DFT results

According to r2SCAN+U, the (10-17) surface of NaNi2IO6 [R3] (remark: may be polar) has a γ_surf of 0.97 J/m2.
According to at 0 K, r2SCAN, AlGe3C3N [Pm] has a largest linear electro-optic coefficient at constant strain of 0.50 pm/V, a maximum clamped EO figure of merit n³r/ε_r (ε_r in the field direction) of 0.85 pm/V and a clamped (n³r)_max of 8.6 pm/V.